Computed values

compound  symmetry  system  method  remark  result
beta-gallium(III) oxide  C2/m  nearest-neighbor $\mathrm{Fe_{Ga}}$–$\mathrm{Sn_{Ga}}$ pair, charge +1, spin 5/2, on the Ga site with 6 O at a mean 2.00 Å and the Ga site with 6 O at a mean 2.00 Å, about C1 symmetry, nucleus: Sn with 6 O at 2.01 to 2.10 Å, part of the defect, 3.19 Å from the atom with the most spin  hybrid DFT (HSE06)  -  site spin magnetisation (Voronoi-cell integration) 0.000 electrons
Cl_i in low-density a-InGaZnO$_4$ (ρ = 5.24 g/cm³)  -  at a site where it rests at charge -1 as a chloride ion, with Cl bonded to Zn at 2.52 Å, In at 2.70 Å, In at 2.87 Å, Fermi level at the conduction band minimum, against ½Cl2  HISS  a learned potential made the glass; not checked against measurements; one site in one model; includes a lasting rearrangement of the glass  ΔE$_f$ (charge -1) -2.00 eV